| Formula | Space group | Theory | Lowest optical phonon at the zone centre (negative if imaginary) [cm⁻¹] | Mean electronic relative permittivity | Long-wavelength refractive index (mean over directions) | Birefringence (extraordinary less ordinary index) |
|---|---|---|---|---|---|---|
| CsRb2YI6 | R3 | r²SCAN | 24.22 | 2.834 | 1.683 | -0.002 |